Calculated properties

[HSE06 hybrid DFT] Nb-Mo compound Nb3Mo4 in R-3, No. 148 (remark: doubtful: it includes the strain energy of another functional's geometry): ΔH_f = -0.13 eV atom⁻¹
[DFT (PBEsol)] ordered Rb4Si0.5Ge0.5O4 in P1, No. 1: ΔH_f = -1.86 eV atom⁻¹
[r2SCAN meta-GGA] CsMgI3 (cesium magnesium iodide) in P63/mmc, No. 194: ΔH_f = -1.62 eV atom⁻¹
[r2SCAN meta-GGA] Na4Li4HfSnO8 in P-1, No. 2: ΔH_f = -2.28 eV atom⁻¹
[HSE06 hybrid DFT] Cs2Tl3IBr4 in Cm: ΔH_f = -1.32 eV atom⁻¹
[PET-OMat-S (machine-learned potential)] ordered Hf0.5Zr0.5Ge in Pmc21, No. 26: ΔH_f = -0.72 eV atom⁻¹
[SCAN+rVV10] Mg2SeI2 in P-3m1: ΔH_f = -1.41 eV atom⁻¹
[DFT (PBEsol)] Ra2TlTaO6 in Fm-3m: ΔH_f = -2.44 eV atom⁻¹
[DFT (PBEsol)] NaPSe3 in C2/m, No. 12: ΔH_f = -0.41 eV atom⁻¹
[r2SCAN meta-GGA] La5GaSe4 (lanthanum gallium selenide) in I4/m, No. 87 (remark: doubtful: it includes the strain energy of another functional's geometry): ΔH_f = -1.97 eV atom⁻¹
[DFT-LDA] Zr-Zn-In compound Zr2ZnIn in P4/mmm, No. 123 (remark: doubtful: it includes the strain energy of another functional's geometry): ΔH_f = -0.32 eV atom⁻¹
[vdW-DF-C09] CaAg2GeS4 in I222, No. 23 (remark: doubtful: it includes the strain energy of another functional's geometry): ΔH_f = -0.81 eV atom⁻¹
[DFT (PBEsol)] SnPb5SeTe3S2 in Pm, No. 6: ΔH_f = -0.39 eV atom⁻¹
[DFT (PBEsol)] Mg-Y-Ir-Zn compound MgY3Ir3Zn2 in Amm2, No. 38: ΔH_f = -0.63 eV atom⁻¹
[BEEF-vdW] La-Y-Fe-Ni compound LaY2Fe2Ni7 in C2, No. 5 (remark: doubtful: it includes the strain energy of another functional's geometry): ΔH_f = -0.29 eV atom⁻¹
[LAK] ordered Al1.25Ga0.75GeO5 in P1, No. 1 (remark: doubtful: it includes the strain energy of another functional's geometry): ΔH_f = -2.54 eV atom⁻¹
[DFT-LDA] GeSb2Te4 (GST124) in Pbam, No. 55, isolated sheet, 1-layer (remark: doubtful: it includes the strain energy of another functional's geometry): ΔH_f = 0.12 eV atom⁻¹
[PET-OMat-S (machine-learned potential)] Zr-Mn-Zn-Cu compound ZrMnZn2Cu2 in Imm2, No. 44: ΔH_f = -0.12 eV atom⁻¹
[r2SCAN+D3(BJ)] Mo2VS3Se3 in Cm, sheet, 1 layer: ΔH_f = -0.81 eV atom⁻¹
[r2SCAN meta-GGA] VGe2 (vanadium digermanide) in P6222, No. 180: ΔH_f = -0.13 eV atom⁻¹
[optB86b-vdW] La-Ru-Cu compound La3Ru2Cu4 in C2/m, No. 12 (remark: doubtful: it includes the strain energy of another functional's geometry): ΔH_f = -0.12 eV atom⁻¹
[r2SCAN meta-GGA] Ti2Pt2GaSb (titanium platinum gallium antimonide) in I-42d, No. 122: ΔH_f = -0.96 eV atom⁻¹
[BEEF-vdW] Ni8BC3 in P422, No. 89: ΔH_f = 0.30 eV atom⁻¹
[r2SCAN meta-GGA] Pt2PdB (platinum palladium boride) in Cmcm, No. 63: ΔH_f = -0.25 eV atom⁻¹